DFT results

LAK on r2SCAN geometries predicts that an In atom (bonded to 5 O; 3.60 Å from the defect) at an O vacancy holding two H (charge 0; as two H on metals; the missing O was bonded to 2 In, 1 Ga and 1 Zn; nearest metals Ga at 2.1 Å, In at 2.2 Å, Zn at 2.3 Å, In at 2.5 Å and Zn at 3.2 Å) in InGaZnO4 in the amorphous state (remark: such values missed their lab check, which had only other elements; a learned potential made the glass) has a quadrupole coupling C_Q of ¹¹⁵In of 137 MHz.